Computed values

Compound  Space group  Theory  Remark  Energy of mixing from GeBi2Te4 and GeSb2Te4 in the R-3m structure [meV/atom]
Bi1 Ge1 Sb1 Te4  P21/m, monoclinic  optB88-vdW  doubtful: it includes the strain energy of another functional's geometry  -0.267
Bi3 Ge2 Sb1 Te8  Pm, monoclinic  r2SCANh  doubtful: it includes the strain energy of another functional's geometry  0.219